Simulation summary

With r²SCAN, we obtain for an O atom (bonded to 2 Ga and 1 Zn; 2.55 Å from the defect) at an O vacancy holding one H (charge +1; as H on metal; the missing O was bonded to 2 In, 1 Ga and 1 Zn; nearest metals In at 2.1 Å, In at 2.2 Å, Ga at 2.2 Å, Zn at 2.6 Å and Zn at 3.6 Å) in a-InGaZnO (In:Ga:Zn = 1:3:2) (remark: such values missed their lab check; a learned potential made the glass) a ¹⁷O quadrupolar coupling constant C_Q of -4.59 MHz and an EFG asymmetry parameter η of 0.89.
With r²SCAN, we obtain for an O atom (bonded to 1 Ga and 2 Zn; 3.19 Å from the defect) at an O vacancy holding one H (charge +1; as H on metal; the missing O was bonded to 1 In, 1 Ga and 1 Zn; nearest metals Ga at 2.0 Å, Zn at 2.0 Å, In at 2.5 Å, Zn at 3.2 Å and In at 3.4 Å) in InGaZnO4 with an amorphous structure (remark: such values missed their lab check; a learned potential made the glass) a ¹⁷O quadrupolar coupling constant C_Q of 5.38 MHz and an EFG asymmetry parameter η of 0.37.
With HSE06 on r2SCAN geometries, we obtain for an O atom (bonded to 1 In and 2 Ga; 2.84 Å from the defect) at interstitial H (charge -1; as H on metal; nearest metals In at 1.8 Å, Ga at 2.3 Å, Ga at 2.9 Å, In at 3.0 Å and Ga at 3.2 Å) in amorphous In-Ga oxide (In:Ga = 1:1) (remark: such values missed their lab check; a learned potential made the glass; usually not the lowest form at this charge) a ¹⁷O quadrupolar coupling constant C_Q of 5.38 MHz.
Calculations on an O atom (bonded to 3 In and 1 Ga; 3.70 Å from the defect) at an O vacancy (charge 0; the missing O was bonded to 2 In and 2 Zn; nearest metals In at 2.1 Å, Zn at 2.1 Å, Zn at 2.6 Å, In at 3.2 Å and In at 3.5 Å) in a-InGaZnO (In:Ga:Zn = 4:2:3) with HSE06 on r2SCAN geometries (remark: such values missed their lab check; a learned potential made the glass; it may ionize in a larger cell; includes a lasting rearrangement of the glass; the sign means little, as η is near 1) yield a ¹⁷O quadrupolar coupling constant C_Q of -2.29 MHz.
With LAK on r2SCAN geometries, we obtain for an O atom (bonded to 1 In, 1 Ga and 1 Zn; 2.76 Å from the defect) at an O vacancy holding two H (charge 0; as two H on metals; the missing O was bonded to 1 In and 2 Ga; nearest metals Ga at 1.8 Å, In at 2.1 Å, Ga at 2.5 Å, Zn at 3.3 Å and Ga at 3.4 Å) in a-InGaZnO (In:Ga:Zn = 2:3:1) (remark: such values missed their lab check; a learned potential made the glass) a ¹⁷O quadrupolar coupling constant C_Q of 5.49 MHz.
Calculations on an O atom (bonded to 1 In, 1 Ga and 1 Zn; 2.56 Å from the defect) at interstitial H (charge -1; as H on metal; nearest metals Zn at 1.7 Å, Zn at 1.7 Å, In at 2.5 Å, Ga at 3.0 Å and Zn at 3.2 Å) in amorphous In-Ga-Zn oxide (In:Ga:Zn = 2:1:1) with HSE06 on r2SCAN geometries (remark: such values missed their lab check; a learned potential made the glass; usually not the lowest form at this charge) yield a ¹⁷O quadrupolar coupling constant C_Q of 5.42 MHz.
Calculations on an O atom (bonded to 1 Ga and 3 Zn at 1.86 to 1.99 Å) in amorphous Ga-Zn-O with Ga:Zn = 1:2 (undefected host, quenched structure no. 1) with r²SCAN (remark: such values missed their lab check; a learned potential made the glass; the sign means little, as η is near 1) yield a ¹⁷O quadrupolar coupling constant C_Q of -2.40 MHz and an EFG asymmetry parameter η of 0.91.
With LAK on r2SCAN geometries, we obtain for an O atom (bonded to 1 In, 1 Ga and 1 Zn; 3.23 Å from the defect) at an O vacancy (charge 0; the missing O was bonded to 1 In, 2 Ga and 1 Zn; nearest metals Ga at 1.6 Å, Ga at 1.7 Å, Zn at 1.8 Å, In at 2.8 Å and Ga at 3.2 Å) in a-InGaZnO (In:Ga:Zn = 1:3:6) (remark: such values missed their lab check; a learned potential made the glass) a ¹⁷O quadrupolar coupling constant C_Q of 5.47 MHz.
With r²SCAN, we obtain for an O atom (of a hydroxyl; neighbours Zn at 1.96 Å (which has 3 O), Ga at 1.96 Å (5 O), Zn at 2.24 Å (5 O); H at 1.004 Å; 1.0 Å from the defect) at interstitial H (charge -1; as a hydroxyl; nearest metals Ga at 2.4 Å, Zn at 2.4 Å, Zn at 2.6 Å, Zn at 2.7 Å and Zn at 2.9 Å) in a-InGaZnO (In:Ga:Zn = 2:1:2) (remark: such values missed their lab check; a learned potential made the glass; metals trap two of the electrons, and in HSE06 such forms are almost never as stable as charge +1; includes a lasting rearrangement of the glass; the sign means little, as η is near 1) a ¹⁷O quadrupolar coupling constant C_Q of -4.39 MHz and an EFG asymmetry parameter η of 0.98.
Calculations on an O atom (bonded to 2 In and 1 Ga; 3.06 Å from the defect) at an O vacancy holding one H (charge -1; as H on metal; the missing O was bonded to 1 In and 2 Ga; nearest metals In at 1.6 Å, Ga at 1.7 Å, Ga at 2.0 Å, Zn at 3.4 Å and In at 3.8 Å) in a-InGaZnO (In:Ga:Zn = 1:2:1) with HSE06 on r2SCAN geometries (remark: such values missed their lab check; a learned potential made the glass; metals trap two of the electrons, and in HSE06 such forms are almost never as stable as charge +1) yield a ¹⁷O quadrupolar coupling constant C_Q of 3.98 MHz.
Calculations on an O atom (neighbours Zn at 1.93 Å (which has 3 O), Zn at 2.03 Å (4 O), In at 2.06 Å (4 O), Zn at 2.15 Å (4 O); 2.59 Å from the defect) at interstitial H (charge -1; as H on metal; nearest metals Zn at 1.7 Å, Zn at 1.7 Å, Zn at 1.8 Å, In at 2.9 Å and Zn at 3.3 Å) in a-InGaZnO (In:Ga:Zn = 5:1:6) with HSE06 on r2SCAN geometries (remark: such values missed their lab check; a learned potential made the glass; usually not the lowest form at this charge; includes a lasting rearrangement of the glass) yield a ¹⁷O quadrupolar coupling constant C_Q of -2.46 MHz and an EFG asymmetry parameter η of 0.62.
Calculations on an O atom (bonded to 4 In; 3.02 Å from the defect) at an O vacancy (charge 0; the missing O was bonded to 3 In; nearest metals In at 1.5 Å, In at 1.8 Å, In at 3.0 Å, In at 3.6 Å and In at 3.7 Å) in In2O3 with an amorphous structure with LAK on r2SCAN geometries (remark: such values missed their lab check; a learned potential made the glass) yield a ¹⁷O quadrupolar coupling constant C_Q of -2.37 MHz.
With HSE06 on r2SCAN geometries, we obtain for an O atom (bonded to 2 Ga and 1 Zn at 1.81 to 1.99 Å) in amorphous Ga-Zn-O with Ga:Zn = 5:1 (undefected host, quenched structure no. 2) (remark: such values missed their lab check; a learned potential made the glass) a ¹⁷O quadrupolar coupling constant C_Q of 5.77 MHz.
Calculations on an O atom (bonded to 3 Ga; 2.64 Å from the defect) at an O vacancy (charge 0; the missing O was bonded to 3 Ga; nearest metals Ga at 1.3 Å, Ga at 1.7 Å, Ga at 3.0 Å, Ga at 3.2 Å and Ga at 3.3 Å) in Ga2O3 with an amorphous structure with r²SCAN (remark: such values missed their lab check; a learned potential made the glass; includes a lasting rearrangement of the glass) yield a ¹⁷O quadrupolar coupling constant C_Q of 4.92 MHz and an EFG asymmetry parameter η of 0.16.
With r²SCAN, we obtain for an O atom (bonded to 4 In; 3.57 Å from the defect) at interstitial H (charge -1; as a hydroxyl; nearest metals Zn at 2.4 Å, Zn at 2.4 Å, Zn at 2.5 Å, Ga at 2.8 Å and In at 3.0 Å) in a-InGaZnO (In:Ga:Zn = 1:1:2) (remark: such values missed their lab check; a learned potential made the glass; it may ionize in a larger cell; metals trap two of the electrons, and in HSE06 such forms are almost never as stable as charge +1; the sign means little, as η is near 1) a ¹⁷O quadrupolar coupling constant C_Q of -1.78 MHz and an EFG asymmetry parameter η of 0.99.
Calculations on an O atom (bonded to 2 Ga and 1 Zn at 1.82 to 2.00 Å) in a-InGaZnO (In:Ga:Zn = 3:1:2) (undefected host, quenched structure no. 2) with LAK on r2SCAN geometries (remark: such values missed their lab check; a learned potential made the glass) yield a ¹⁷O quadrupolar coupling constant C_Q of 5.17 MHz.